First-principles data

HSE06 gives neutral hafnium on the niobium site in tetragonal AgHf2Nb (#123) (32-atom cell) a near-Fermi-level density of states (DOS, window half-width ≈ 0.4 eV) of 0.836 states/eV per atom.
HSE06 predicts that rhodium incorporated on the platinum sublattice (site 3 of 3) in a sheet of Pt3S2Se6V (11.1% Rh) has a theoretical maximum bandgap in the neighbourhood of the Fermi energy of 0.732 eV, a theoretical occupied-unoccupied gap of 0.341 eV, a total spin magnetic moment of the cell of 2 Bohr magnetons and a highest spin moment of any atom of 1.260 Bohr magnetons.
r2SCAN+D3(BJ)-ATM gives a neutral vacant tellurium site (5-fold site) in orthorhombic La4Te7 (#35) (33-atom cell, La-rich) (remark: doubtful: it includes the strain energy of another functional's geometry) a formation energy of 1.17 eV.
vdW-DF2 gives the trigonal Nb2Ru(11-20) surface (#164) (4.5 Å film) (remark: doubtful: it includes the strain energy of another functional's geometry) a surface energy σ of 1.92 J m-2.
LDA gives hexagonal BiMg14Nb (#187) a near-Fermi-level density of states (DOS, window half-width ≈ 0.4 eV) of 0.509 states/eV per atom.
PBEsol gives the orthorhombic AsFrLi2(010) surface (#59) (17.6 Å film) an E_vac − E_CBM of 2.16 eV.
LDA gives monoclinic Al5Cu3Ir2 (#12) a near-Fermi-level density of states (DOS, window half-width ≈ 0.4 eV) of 0.307 states/eV per atom.
r2SCAN+D3(BJ) gives O substituting for F in Fr2NaRhF6 (Fm-3m) (1 in 18) a total spin magnetic moment of the cell of 1 Bohr magnetons and a highest spin moment of any atom of 0.487 Bohr magnetons.